Calculated properties

Crystal  Space group  Case  Theory  Remark  Result
KH₂PO₃Se  Cm  +1.2% shear deformation between [100] and [010]  PET-OMAD-S (machine-learned potential)  -  strain energy per atom 0.136 meV atom⁻¹; stress in shear 0.244 GPa
RuO₄  C2/c  +1% (001) biaxial strain  r2SCAN+D3(BJ)  -  strain energy per atom -0.004 meV atom⁻¹; direction-averaged in-plane stress σ_ip (positive for tension) 0.316 GPa
Na₂AgTl₃S₆  C2/m  +2.25% (001) biaxial strain, out-of-plane dimension fixed  GGA-PBEsol  -  strain energy per atom 7.720 meV atom⁻¹; direction-averaged in-plane stress σ_ip (positive for tension) 2.448 GPa
güggenite (MgCu₂O₃)  -  [100] axis strained uniaxially by -1%  GGA-PBEsol  -  strain energy per atom 0.959 meV atom⁻¹; uniaxial tensile stress (negative in compression) -2.851 GPa
PbTiAs2O8  C2/m  +1.5% biaxial strain in the (010) plane  GGA-PBEsol  -  strain energy per atom 1.425 meV atom⁻¹; direction-averaged in-plane stress σ_ip (positive for tension) 1.374 GPa
YSc₂Al₂N₅  R3m  -1% (0001) biaxial strain  SevenNet-0 (machine-learned potential)  -  strain energy per atom 2.988 meV atom⁻¹; direction-averaged in-plane stress σ_ip (positive for tension) -4.489 GPa
MnFeNi₄Ga₂  P4/mmm  [001] axis strained by +3%, remaining dimensions unchanged  r2SCAN meta-GGA  doubtful  strain energy per atom 6.650 meV atom⁻¹
Sn  Cmcm  -3% (001) biaxial strain  HSE06 hybrid DFT  -  strain energy per atom 20.13 meV atom⁻¹; direction-averaged in-plane stress σ_ip (positive for tension) -2.928 GPa
Cd2Zn3Se5  I-4m2  +3.6% biaxial strain in the (001) plane, other dimensions held  SevenNet-0 (machine-learned potential)  -  strain energy per atom 21.16 meV atom⁻¹; direction-averaged in-plane stress σ_ip (positive for tension) 3.377 GPa
Cd3Dy  I4/mmm  +2.4% uniaxial strain along [110]  SevenNet-l3i5 (machine-learned potential)  doubtful  strain energy per atom 0.371 meV atom⁻¹; uniaxial tensile stress (negative in compression) 0.196 GPa
In₅GaSb₅As  P3m1  -0.75% (0001) biaxial strain  N12  -  strain energy per atom 1.166 meV atom⁻¹; direction-averaged in-plane stress σ_ip (positive for tension) -0.725 GPa
Ti4NiRh  P4/mmm  -3% biaxial strain in the (001) plane  GGA-PBEsol  -  strain energy per atom 20.15 meV atom⁻¹; direction-averaged in-plane stress σ_ip (positive for tension) -6.711 GPa
PbFCl-type CaFCl  -  -1.2% (001) biaxial strain  GGA-PBEsol  -  strain energy per atom 1.256 meV atom⁻¹; direction-averaged in-plane stress σ_ip (positive for tension) -0.995 GPa
Ta₂RhAuCo₂Cd₂  P4̄m2  +3% (110) biaxial strain  PET-OMat-S (machine-learned potential)  -  strain energy per atom 22.12 meV atom⁻¹; direction-averaged in-plane stress σ_ip (positive for tension) 7.239 GPa
ordered SrSe₀.₂₅Te₀.₇₅  Cmmm  [100] axis strained uniaxially by -2.4%  PET-MAD-S 1.6 (machine-learned potential)  -  strain energy per atom 3.377 meV atom⁻¹; uniaxial tensile stress (negative in compression) -1.254 GPa
HfTiS2Se2  P-3m1  +1% biaxial strain in the (0001) plane, other dimensions held  r2SCAN+D3(BJ)  -  strain energy per atom 1.840 meV atom⁻¹; direction-averaged in-plane stress σ_ip (positive for tension) 1.542 GPa; density of states within about 0.2 eV of the Fermi energy 0.206 states/eV per atom